* Co3Al4 (C2/m): PBEsol DOS within ~0.2 eV of EF 0.890 states/eV per atom